Calculated properties

ωB97M-V/C-PCM//B3LYP-D4 gives the aqueous cleavage of the Si-O bond of Si(OH)-O at a corner of the cage Si4O6, whose other corners bear H (a cluster model of SiO2) by water (helped by H3PO4) (explicit solvation by 3 further H2O, 1 mol dm⁻³ etchant, by an associative mechanism) (remark: this method missed its lab check; the change with temperature is unreliable) a base-10 logarithm of the per-bond Eyring rate in s⁻¹ at 80 °C and an etchant concentration of 1 mol L⁻¹ of 0.9 and a base-10 logarithm of the per-bond Eyring rate in s⁻¹ at 160 °C and an etchant concentration of 1 mol L⁻¹ of 1.2.

LC-ωPBE-D3(BJ)/SMD//B3LYP-D4 predicts that the Ge-Ge bond-breaking step in germanium etching by aqueous F⁻ (cluster model Ge(OH)F2-GeH3) (explicit solvation by 3 further H2O, 1 mol dm⁻³ etchant, by an associative mechanism) (remark: this method missed its lab check; the change with temperature is unreliable; B3LYP-D4 and ωB97M-V disagree, so the saddle may be misplaced; ωB97M-V's barriers for Ge and SiGe are far above those from measured etch rates) has a base-10 logarithm of the per-bond Eyring rate in s⁻¹ at 80 °C and an etchant concentration of 1 mol L⁻¹ of -12.8.

DLPNO-CCSD(T)/CBS//B3LYP-D4 plus ωB97M-V/SMD solvation gives the aqueous oxidation of the Ge-H bond of GeH3-H by H2O2 with F⁻ (3 additional explicit water molecules, 1 M preassociated etchant, single-step oxidation) (remark: this method missed its lab check; the change with temperature is unreliable; another saddle is lower in this method; ωB97M-V's barriers for Ge and SiGe are far above those from measured etch rates) a base-10 logarithm of the per-bond Eyring rate in s⁻¹ at 80 °C and a pre-associated etchant concentration of 1 mol L⁻¹ of -12.6.

PBE0-D3(BJ)/SMD//B3LYP-D4 gives Si-Si bond cleavage in SiH2(SiH3)-SiH3 (a cluster model of silicon) by OH⁻ in aqueous solution (explicit solvation by 6 further H2O, 1 mol dm⁻³ etchant, by an associative mechanism) (remark: this method missed its lab check; the change with temperature is unreliable) a base-10 logarithm of the per-bond Eyring rate in s⁻¹ at 80 °C and an etchant concentration of 1 mol L⁻¹ of 2.7.